MS-PBEl predicts that Co3PtNi2 (P3m1) (remark: doubtful: it includes the strain energy of another functional's geometry) has a ΔEf of 0.01 eV/atom. BLYP gives Ta3TiMn8W4 (Pm-3m) (remark: doubtful: it includes the strain energy of another functional's geometry) a ΔEf of -0.06 eV/atom. r2SCAN+D3(BJ) predicts that NbS3 (Cmcm) has a ΔEf of -1.01 eV/atom. PET-OMat-S (machine-learned potential) gives YHfFe2CGe2 (Cm) a ΔEf of -0.54 eV/atom. DFT (PBEsol) predicts that Ca5Au4In (P4/mmm) has a ΔEf of -0.69 eV/atom. DFT (r2SCAN) predicts that Mg3Cd2HgTe6 (Cm) has a ΔEf of -0.74 eV/atom. DFT (PBEsol) predicts that Cd2MgZn3S6 (Pm) has a ΔEf of -0.82 eV/atom. DFT (PBEsol) predicts that KLaSiSe2S2 (P2_1) has a ΔEf of -1.39 eV/atom.